First-principles data

Q: What does PET-MAD-S 1.6 (machine-learned potential) give for Rb2VSeCl5 in I4mm?
A: The formation energy from the elements is -1.64 eV per atom.

Q: What does HSE12 give for Fe7Mo6 in R-3m?
A: The theoretical electronic band gap is 0.00 eV.

Q: What does optB88-vdW give for C3H9BrSn in P21/m?
A: The theoretical electronic band gap is 4.33 eV.

Task: estimate the LDA result for TiVSi in P4/nmm (with the lattice vectors of HfVSi).
Answer: theoretical electronic band gap 0.00 eV

Task: estimate the MACE-MPA-0+D3(BJ) (machine-learned potential) result for LiZnInSe3 in Cm (remark: without LO-TO splitting).
Answer: top zone-centre optical mode 416 cm^-1

Task: estimate the SevenNet-l3i5 (machine-learned potential) result for Pb2Zr3O8 in C2/m (remark: without LO-TO splitting).
Answer: top zone-centre optical mode 597 cm^-1

Task: estimate the HSE06 result for GeSn8C3 in P3m1 (remark: doubtful: it includes the strain energy of another functional's geometry).
Answer: formation energy from the elements 0.66 eV per atom

Task: estimate the PBEsol result for Mg2Pd5Ag3Au2 in Cm.
Answer: mean atomic volume 15.8 A^3/atom

Q: What does r²SCAN+rVV10 give for Co6Al5Ga3 in Pm (50% unlike-species pairs, Pm ordering) (remark: doubtful: it includes the strain energy of another functional's geometry)?
A: The formation energy from the elements is -0.33 eV per atom.

Q: What does r²SCAN give for gallium bismuthide (GaBi) in I4/m (external pressure of 1 GPa) (remark: doubtful)?
A: The near-Fermi-level density of states (DOS, window half-width ≈ 0.2 eV) is 0.459 states/eV per atom.

Task: estimate the SevenNet-0 (machine-learned potential) result for CsCuC2 in P4/mmm.
Answer: mean atomic volume 29.0 A^3/atom

Q: What does B3PW91 give for Hf4ZrS10 in C2/m (+1.5% shear, axes [010] and [001])?
A: The theoretical minimum direct band gap is 2.183 eV.

Q: What does SevenNet-l3i5 (machine-learned potential) give for Sr3Cu2Fe2O5S2 in I4/mmm (under biaxial strain of +2% in the (001) plane, other dimensions fixed)?
A: The strain energy is 8.578 meV/atom and the average of the two in-plane principal stresses (tension taken as positive) is 4.414 GPa.

Task: estimate the r²SCAN+rVV10 result for Cd2SSe in Pmmn (remark: doubtful: it includes the strain energy of another functional's geometry).
Answer: formation energy from the elements -0.70 eV per atom

Q: What does PBEsol give for K2CaPbI6 in Fm-3m?
A: The theoretical electronic band gap is 2.92 eV.

Task: estimate the r²SCAN+SOC result for CaCo3CuB in P6/mmm.
Answer: near-Fermi-level density of states (DOS, window half-width ≈ 0.4 eV) 0.738 states/eV per atom, highest spin magnetic moment among all atomic sites 1.082 μ_B and maximum absolute local orbital moment 0.065 μ_B